Calculated properties

rev-vdW-DF2 run on reaction HfCpCl3* → Hf(cyclo[CCHCHCHCH])Cl3* + H* on Hf/N-terminated HfN(100) (remark: this method missed its lab check) finished: activation energy from the adsorbed reactant = 1.00 eV, ETS − E(gas-phase reactant) = -2.48 eV